Calculated properties

PBEsol run on Fe2MnPd (#225), at 15 GPa (remark: doubtful) finished: D(E) averaged from about 0.2 eV below to about 0.2 eV above EF = 1.740 states/eV per atom, degree of spin polarisation around EF = -16.17 %
WC run on PdNiIn2Bi (#156) finished: D(E) averaged from about 0.2 eV below to about 0.2 eV above EF = 0.517 states/eV per atom
PBEsol run on ScW5 (C2/m) finished: D(E) averaged from about 0.2 eV below to about 0.2 eV above EF = 0.663 states/eV per atom, Hill-averaged shear modulus GH = 111.4 GPa, E_Hill = 290.2 GPa, Voigt-Reuss-Hill Poisson ratio ν_VRH = 0.303, aggregate compressional wave velocity VP = 4.880 km/s, transverse elastic wave velocity in the polycrystal = 2.596 km/s
HSE06 run on CaGe2P2 (#166), +1.6% biaxial strain in the (0001) plane finished: D(E) averaged from about 0.2 eV below to about 0.2 eV above EF = 0.039 states/eV per atom
SOGGA11 run on Mg4Pt2PdCu (#166) finished: D(E) averaged from about 0.2 eV below to about 0.2 eV above EF = 0.343 states/eV per atom
HSE06 run on Ir2Si (#189) finished: D(E) averaged from about 0.2 eV below to about 0.2 eV above EF = 0.583 states/eV per atom
HSE12s run on RuCoCuAl (#99) (remark: doubtful: the run may have ended in a false, metastable or unconverged electronic or spin state) finished: D(E) averaged from about 0.2 eV below to about 0.2 eV above EF = 0.290 states/eV per atom, degree of spin polarisation around EF = -30.51 %, largest local magnetic moment (spin contribution) = 1.869 μ_B
PBEsol run on CoNi4Al5 (#156), at 8 GPa finished: D(E) averaged from about 0.2 eV below to about 0.2 eV above EF = 0.670 states/eV per atom, degree of spin polarisation around EF = -21.06 %, largest local magnetic moment (spin contribution) = 1.014 μ_B
LAK run on Ta3Sb4 (I4/mmm), on the lattice of Zr3Sb4 finished: D(E) averaged from about 0.2 eV below to about 0.2 eV above EF = 0.539 states/eV per atom
PBEsol run on Fe3Co4 (R3) (remark: doubtful: the average over energy may be far from the value at the Fermi level itself, and can even change the other way) finished: D(E) averaged from about 0.2 eV below to about 0.2 eV above EF = 1.054 states/eV per atom
SCAN+rVV10 run on In2ZnTe2 (P21/m) finished: D(E) averaged from about 0.2 eV below to about 0.2 eV above EF = 0.304 states/eV per atom
PBEsol run on CrMg2AuN (#123) (remark: not the ground state) finished: D(E) averaged from about 0.2 eV below to about 0.2 eV above EF = 0.524 states/eV per atom, degree of spin polarisation around EF = -1.76 %, Hill-averaged shear modulus GH = 62.22 GPa, E_Hill = 153.0 GPa, c11 = 152.6 GPa, c12 = 32.51 GPa
PBEsol run on TaTiCo3Cu (#160), +2.4% uniaxial strain along [0001] finished: D(E) averaged from about 0.2 eV below to about 0.2 eV above EF = 1.361 states/eV per atom, strain energy per atom = 7.154 meV atom⁻¹, stress along the uniaxial loading direction (positive for tension) = 7.310 GPa
HSE06 run on Ti4TaCrGe4 (#156) finished: D(E) averaged from about 0.2 eV below to about 0.2 eV above EF = 0.347 states/eV per atom, degree of spin polarisation around EF = 6.69 %, largest local magnetic moment (spin contribution) = 3.756 μ_B
SOGGA run on Sr4In5La (#123) finished: D(E) averaged from about 0.2 eV below to about 0.2 eV above EF = 0.589 states/eV per atom
PBEsol+SOC run on Co3CuInSn (#156) finished: D(E) averaged from about 0.2 eV below to about 0.2 eV above EF = 0.632 states/eV per atom